Calculated properties

Task: estimate the GAM result for the (100) surface of MgNiSn2 [Cmmm] (6.9 Å film) (remark: doubtful).
Answer: density of states N(E) averaged over approximately E_F ± 0.2 eV 0.644 states/eV per atom

Task: estimate the HSE12 result for Sc2HfRu3(1 0 1) [P4/mmm, #123] (d_slab = 12.1 Å).
Answer: density of states N(E) averaged over approximately E_F ± 0.2 eV 0.330 states/eV per atom

Q: What does GGA-PBEsol give for Ta5WRu4(1 1 0) [P4/mmm, #123] (d_slab = 6.8 Å)?
A: The density of states N(E) averaged over approximately E_F ± 0.2 eV is 0.780 states/eV per atom.

Task: estimate the mBEEF result for Co3Ni(1 0 0) [Pmmn, #59] (d_slab = 7.9 Å).
Answer: density of states N(E) averaged over approximately E_F ± 0.2 eV 0.711 states/eV per atom, spin polarization ratio near the Fermi energy -64.15 % and maximum spin magnetic moment on a single atom 1.868 μB